Rb2AgRhH6 in P-3m1, trigonal, -1.5% (0001) biaxial strain by DFT-PBEsol (remark: without LO-TO splitting) => highest optical phonon frequency at Γ 1828 1/cm
PtCu3 in R-3m, rhombohedral by DFT-r2SCAN (remark: without LO-TO splitting) => highest optical phonon frequency at Γ 255 1/cm
NiAs-type AuSn, uniaxial strain ∥ [0001]: -0.5% by DFT-HSE06 (remark: without LO-TO splitting) => highest optical phonon frequency at Γ 158 1/cm
Rb2AgBr3Cl in Amm2 by DFT-r2SCAN (remark: without LO-TO splitting) => highest optical phonon frequency at Γ 238 1/cm
Zr4PtCu in I422, tetragonal by DFT-HSE06 (remark: without LO-TO splitting) => highest optical phonon frequency at Γ 225 1/cm
ordered In0.5Ga0.5Sb0.75As0.25 in P3m1, trigonal, (0001) biaxial strain, ε_∥ = +3%, ε_⊥ = 0 by DFT-PBEsol (remark: without LO-TO splitting) => highest optical phonon frequency at Γ 201 1/cm
BeHgS2 in R3m, rhombohedral by PET-OMAD-S (machine-learned potential) (remark: without LO-TO splitting) => highest optical phonon frequency at Γ 591 1/cm
Cs2CuAuI6 in I4/mmm by DFT-PBEsol (remark: without LO-TO splitting) => highest optical phonon frequency at Γ 256 1/cm
LiNb3O8 in Cm, at 8 GPa by DFT-r2SCAN (remark: without LO-TO splitting) => highest optical phonon frequency at Γ 1004 1/cm
α-titanium, -2.4% (10-10) biaxial strain by DFT-r2SCAN (remark: without LO-TO splitting) => highest optical phonon frequency at Γ 206 1/cm
CdSnN2 (cadmium tin nitride) in I-42d, tetragonal by DFT-r2SCAN (remark: without LO-TO splitting) => highest optical phonon frequency at Γ 673 1/cm
BaAsO3 in Fm-3m, cubic by vdW-DF2 (remark: without LO-TO splitting) => highest optical phonon frequency at Γ 465 1/cm
PbZn2CdSe2Te2 in Cm, monoclinic by DFT-r2SCAN (remark: doubtful: this method may have relaxed the cell to another structure than the given one; without LO-TO splitting) => highest optical phonon frequency at Γ 224 1/cm
Sc2O in P4/nmm, tetragonal by MACE-MPA-0 (machine-learned potential) (remark: without LO-TO splitting) => highest optical phonon frequency at Γ 361 1/cm
Sr3Fe2O5 in Immm, orthorhombic, at 2 GPa by DFT-r2SCAN (remark: without LO-TO splitting) => highest optical phonon frequency at Γ 536 1/cm
LaPtSn in P-6m2, -2.4% biaxial strain in the (11-20) plane by DFT-r2SCAN (remark: without LO-TO splitting) => highest optical phonon frequency at Γ 176 1/cm